Computed values

compound & symmetry & theory & volume per atom [A^3/atom] \\
\hline
MnFe4 & Fmmm & r²SCAN & 12.1 \\